First-principles data

| crystal | symmetry | case | method | remark | result |
|---|---|---|---|---|---|
| GaN (gallium nitride) | - | Sc_Ga-V_N, net spin moment: 0 μB for charge +1, 1 μB for charge 0 | DFT (r2SCAN) | this method missed its lab check | (+/0) level relative to the valence band maximum 2.05 eV; (+/0) level's depth below the conduction band minimum 0.31 eV |
| InGaZnO₄ (IGZO) | P2/m | V_O, cation-ordered model, O sublattice site surrounded by 3 In + 1 Zn at 2.12 Å on average, spin moment 0 μB at charge +2 and 1 μB at charge +1, higher-energy local minimum at charge +2 | DD-r2SCAN | one charge is never the lowest (negative U) | (2+/+) level relative to the valence band maximum 3.19 eV; (2+/+) level's depth below the conduction band minimum 0.89 eV |
| diamond-cubic Ge | Fd-3m | interstitial B | hybrid DFT (HSE06) | an unsure finite-size correction; a lower state may be missing; the guest may have taken a host atom's site; spin-orbit coupling matters here, and is left out; this method missed its lab check | (+/-) level relative to the valence band maximum 0.51 eV; (+/-) level's depth below the conduction band minimum 0.25 eV |
| argutite (germanium dioxide) | - | Ni_Ge, ground-state structure at each charge state q | hybrid DFT (HSE06) | not checked against measurements | (-/2-) level relative to the valence band maximum 2.25 eV; pressure coefficient of the (-1/-2) charge transition level with respect to the valence band edge 26 meV/GPa; pressure derivative of the (-1/-2) level depth below the conduction-band minimum 27 meV/GPa |
| an extra Ru atom in organosilicate glass (SiCOH) with CH2 as a quarter of its bridges | - | mean over cells' lowest sites | DFT (r2SCAN) | not checked against measurements; the glass is a bond-switching model | (2+/+) level relative to the valence band maximum 0.31 eV; (+/0) level relative to the valence band maximum 2.00 eV; (0/-) level relative to the valence band maximum 3.91 eV |
| W_Se in free-standing monolayer 2H-WSe₂ under 2% biaxial tensile strain | - | - | hybrid DFT (HSE06) | such values missed their lab check | (2+/+) level relative to the valence band maximum -0.36 eV; (2+/+) level's depth below the conduction band minimum 2.16 eV; charge-state transition energy E(+2/+1) on the absolute vacuum scale -5.92 eV; (+/0) level relative to the valence band maximum 0.49 eV; (+/0) level's depth below the conduction band minimum 1.31 eV; charge-state transition energy E(+1/0) on the absolute vacuum scale -5.08 eV |
| hexagonal lanthanum oxide | P3̄m1 | Zr_La, ground-state structure at each charge state q | hybrid DFT (HSE06) | not checked against measurements | (+/-) level relative to the valence band maximum 4.80 eV; pressure coefficient of the (+1/-1) charge transition level with respect to the valence band edge 24 meV/GPa; pressure derivative of the (+1/-1) level depth below the conduction-band minimum -19 meV/GPa |
| an extra In atom in silicon-rich hydrogenated amorphous silicon nitride (SiN:H) with 13% H | - | mean over cells' lowest sites | HSE06 on r2SCAN geometries | not checked against measurements; the glass is a bond-switching model; charge or spin leaves the guest in some cells | (+/0) level relative to the valence band maximum 2.29 eV |
| 4H-silicon carbide | - | In_Si, ground-state structure at each charge state q | hybrid DFT (HSE06) | not checked against measurements | (0/-) level relative to the valence band maximum 0.48 eV; pressure coefficient of the (0/-1) charge transition level with respect to the valence band edge 2 meV/GPa; pressure derivative of the (0/-1) level depth below the conduction-band minimum 0 meV/GPa |
| bixbyite indium oxide | Ia3̄ | Ru_In, lattice site of multiplicity 8 and Wyckoff letter a, bonded to 6 O, bond lengths averaging 2.18 Å | DD-RSH-CAM | less sure for a partly filled d or f shell; the carriers may be the host's own; a charge may not be stable; the host's gap may be too wide | (3+/2+) level relative to the valence band maximum 1.05 eV; (3+/2+) level's depth below the conduction band minimum 2.63 eV |
| Ga_i in amorphous AlN | - | averaged over cells with only the lowest-energy site of each counted | DD-PBE0 on r2SCAN geometries | not checked against measurements; a learned potential made the glass | (3+/+) level relative to the valence band maximum 1.74 eV |
| ZrSiO4 | I41/amd | H on O's site | G0W0 from r2SCAN + r2SCAN relaxation energies | the carriers may be the host's own; the host's gap may be too narrow; the carriers probably lie mostly on the host's atoms; not converged with the cell's size; not checked against measurements | (+/-) level relative to the valence band maximum 5.80 eV |
| an adatom of Sb on free-standing monolayer 1T-PtSe2 | - | - | rev-vdW-DF2 | such values missed their lab check | (+/0) level relative to the valence band maximum 0.22 eV; (+/0) level's depth below the conduction band minimum 1.09 eV; charge-state transition energy E(+1/0) on the absolute vacuum scale -5.64 eV; (0/-) level relative to the valence band maximum 0.69 eV; (0/-) level's depth below the conduction band minimum 0.62 eV; charge-state transition energy E(0/-1) on the absolute vacuum scale -5.17 eV |
| anatase titanium dioxide | - | Ptᵢ | DD-RSH-CAM | a lower state may be missing; spin-orbit coupling matters here, and is left out; less sure for a partly filled d or f shell; an unsure finite-size correction; the carriers may be the host's own; a charge may not be stable; this method missed its lab check | (5+/4+) level relative to the valence band maximum 0.65 eV; (5+/4+) level's depth below the conduction band minimum 4.01 eV |
| ordered Sc₀.₁₂₅Al₀.₈₇₅N | Cm | Tiᵢ, alloy with an ordered atomic arrangement | hybrid DFT (HSE06) | a lower state may be missing; less sure for a partly filled d or f shell; a charge may not be stable; the host's gap may be too narrow; this method missed its lab check | (0/3-) level relative to the valence band maximum 5.13 eV; (0/3-) level's depth below the conduction band minimum 0.25 eV |
| S_Mo in free-standing monolayer 2H-MoS₂ under 4% biaxial tensile strain | - | - | rev-vdW-DF2 | such values missed their lab check | (+/0) level relative to the valence band maximum -0.42 eV; (+/0) level's depth below the conduction band minimum 1.32 eV; charge-state transition energy E(+1/0) on the absolute vacuum scale -6.36 eV; (0/-) level relative to the valence band maximum 1.04 eV; (0/-) level's depth below the conduction band minimum -0.14 eV; charge-state transition energy E(0/-1) on the absolute vacuum scale -4.90 eV |